* beta-trisilicon tetranitride (P6₃/m), indium-for-silicon substitution, 1 in 12: MACE-MPA-0 (machine-learned potential) substitutional energy 5.48 eV